- lithium hexafluorosilicate [P312, #149]: DFT-r2SCAN atomic volume 10 Å3/atom
- 1T-PdSe2 [P-3m1], compare: structure: BEEF-vdW against the same structure ΔE(BEEF-vdW) vs. the trial's reported lower-lying structure 28 meV atom⁻¹